DFT results

r²SCAN+rVV10 gives MgInGaTe4 (No. 160) a D_calc of 5.30 g/cm³ and an atomisation energy per atom of 3.07 eV per atom. DFT (HSE06) gives NaLi2MoF6 (No. 146) (start: HSE06) an energy gap Eg of the HSE06 starting point for one-shot GW of 4.60 eV. PBEsol+DMFT at 1200 K, paramagnetic predicts that CoSeO3·H2O (P-1) (double counting: following, kelvin: 1200) has a largest long-lived local moment along one axis in paramagnetic DMFT of 2.9 Bohr magnetons and a largest instantaneous local magnetic moment along one axis from DMFT of 2.91 Bohr magnetons. GGA-PBE predicts that CaNd2S2F4 (No. 139) has a D_calc of 5.14 g/cm³ and a formation energy with respect to competing phases of -2 meV atom⁻¹. LDA predicts that ZrV3S8 (No. 164) has a calculated energy band gap of 0.0 eV. r²SCAN+rVV10 predicts that PbBiU4N4 (No. 123) has a D_calc of 12.30 g/cm³, a formation energy with respect to competing phases of -23 meV atom⁻¹, an atomisation energy per atom of 6.24 eV per atom and a total density of states (TDOS) at EF of 0.66 per eV per atom. GGA-PBE predicts that LiNi2Al (No. 225) has an enthalpy of formation of -0.4 eV per atom. r²SCAN gives RhZnGa2 (No. 136) an enthalpy of formation of -0.4 eV per atom.